compound & space group & functional & result \\
\hline
monoclinic NiO$_2$Tc & C2/m, #12 & r²SCAN+U & magnetisation 0.29 T; spin polarisation at Fermi level -35 % \\
Ta3Mn2Rh & P4/mmm & r2SCAN & electrons per atom (filled shells, Ta 5d) 3.9; band centre from the Fermi level (filled shells, Ta 5d) -3.13 eV; electrons per atom (filled shells, Mn 3d) 6.0; band centre from the Fermi level (filled shells, Mn 3d) -2.21 eV; electrons per atom (filled shells, Rh 4d) 8.2; band centre from the Fermi level (filled shells, Rh 4d) -3.58 eV \\